First-principles data

We ran r²SCAN+rVV10 on Ta2W3Si10 (I4/mmm) and found that its bulk modulus is 220 GPa.

When zincblende SnSi is calculated with r²SCAN, the bulk modulus is 64 GPa.